First-principles data

In-Ga-Zn oxide (amorphous, 1:4:1 metal atomic ratio), O atom (bonded to 1 In and 2 Ga; 2.40 Å from the defect) at interstitial H (charge -1; as a hydroxyl; nearest metals Ga at 2.4 Å, Ga at 2.4 Å, Ga at 2.5 Å, In at 2.7 Å and In at 2.9 Å) / r2SCAN meta-GGA (remark: such values missed their lab check; a learned potential made the glass; metals trap two of the electrons, and in HSE06 such forms are almost never as stable as charge +1; includes a lasting rearrangement of the glass) / oxygen-17 quadrupolar coupling C_Q: 5.92 MHz / electric field gradient asymmetry parameter: 0.38
polar orthorhombic (Pca21) ZrO2 with Mg on 6.25% of the cation sites and compensating vacancies on 3.12% of the O sites, stress-free, one quasi-random Zr30Mg2O62 cell, uniform polarization reversal with the polar and spacer layers swapping roles / r2SCAN+rVV10 / average relative displacement of anions and cations on polarization reversal: 0.471 angstrom / effective anion charge averaged over the switching path: -1.98 e
Mo adatom on Rh(100) / r2SCAN+rVV10 (remark: the program warned about an electronic state) / distance to the closest Rh atom at the energetically most favorable site: 2.37 angstrom / Δz from the clean surface's topmost atom, at the most stable binding site: 1.49 angstrom / Bader charge at the most stable site: 0.79 e / abs(μ_spin) on the adatom (Hirshfeld, lowest site): 0.00 Bohr magnetons
loss of F⁻ from SiHF2Cl on gas-phase electron attachment to leave neutral SiHFCl / CCSD(T)//ωB97X-D3(BJ) (remark: not checked against measurements) / thermochemical reaction threshold ΔE(0 K): 3.55 eV
a 2-atom Cu cluster on bare rutile TiO2(110), lowest form found, unreacted with the surface / HSE06+D3(BJ)//r2SCAN+rVV10 (remark: the same calculation in r2SCAN+rVV10 missed its lab check; depends on the slab's thickness) / average energy per atom needed to remove all atoms of the cluster from the surface to vacuum as free atoms: 2.15 eV
amorphous SiO2 surface at a coverage of 4.1 Si-CH3 groups per nm², C atom (in C4F5; bonded to 2 F and 2 C) of reacted hexafluorobutadiene (split into C5H3F5 (with CH3 from the slab, with no bond to the surface) and F (on Si)), coverage 0.69 per nm² / r2SCAN ΔSCF on r2SCAN+rVV10 geometries (remark: not checked against measurements; one small patch, and a learned potential made the glass; other products may be lower) / BE(C 1s) − BE(C 1s, C bonded to 2 F and C in C4F6 gas): -0.56 eV / ΔBE_initial-state(C 1s) vs. C bonded to 2 F and C in C4F6(g): -0.21 eV / C 1s BE shift due to final-state effects (ref. C bound to 2 F and C in C4F6 vapour): -0.35 eV
wurtzite Al0.83Sc0.17N with La on 16.7% of the cation sites, stress-free, one quasi-random Al32Sc8La8N48 cell, lowest unconstrained path found for polarization reversal in 48 formula units / HSE06 on r2SCAN+rVV10 geometries / computed band-gap energy (at the transition state): 3.26 eV
gaseous Al(nPr)Cl⁺, singlet, cation of: chloro(propyl)aluminium / ωB97X-D3(BJ) / r(Al-C) (center to ligand): 1.911 angstrom / R_Al–Cl: 2.024 angstrom / C–Al–Cl interatomic angle: 168 degrees
amorphous InGaZnO4 of low density (5.53 g/cm³), Zn atom (bonded to 4 O; 3.97 Å from the defect) at interstitial H (charge +1; as a hydroxyl; nearest metals In at 2.6 Å, In at 2.6 Å, Zn at 2.8 Å, Ga at 3.0 Å and Ga at 3.0 Å) / r2SCAN meta-GGA (remark: such values missed their lab check; a learned potential made the glass) / QCC C_Q for Zn-67: 23.4 MHz / electric field gradient asymmetry parameter: 0.71
Cl-terminated Si0.5Ge0.5(100)-(2×1) with one Cl per dimer atom, etch step (*Ge)2(*SiCl)GeCl + Cl2(g) → (*Ge)2GeCl2 + *SiCl2 (Cl2 breaking the Ge-Si dimer bond), at the Ge that starts bonded to Cl at 2.16, Ge at 2.44, Ge at 2.45 and Si at 2.47 Å, whose 2.47 Å bond breaks, 1.22 nm² cell / r2SCAN+rVV10 (remark: one random arrangement of the alloy) / equilibrium length of the product's new Ge-Cl bond: 2.25 angstrom / equilibrium length of the product's new Si-Cl bond: 2.09 angstrom
a-Si3N4 surface bearing 4.3 NH2 groups and 4.3 NH groups per nm², tetrakis(dimethylamido)hafnium adsorbed, 1.16 nm² cell, gas at 10 Pa / transition-state theory on optB88-vdW//r2SCAN+rVV10 (remark: not checked against measurements; one patch of a glass that a learned potential made; the adsorbed molecule has a nearly broken bond; the slab has a lower form) / log10 of the equilibrium site occupancy (fraction of sites) by the intact molecule at 250 °C, neglecting reactions: -8.5
diamond cubic elemental silicon, Ag–H defect pair (Ag_Si–H_i), charge -1, spin 1/2, about Cs symmetry, nucleus: Si with 4 Si at 2.35 to 2.36 Å, 3.8 Å from the atom with the most spin, mean of 2 alike, the lower in axial coupling's size of 2 such / r2SCAN on HSE06 geometries (remark: not fully relaxed; the isotropic part lacks core polarization) / isotropic hyperfine interaction with the ²⁹Si nucleus: -14.2 MHz / anisotropic part b of the silicon-29 hyperfine interaction (where A∥ = a + 2b): -2.09 MHz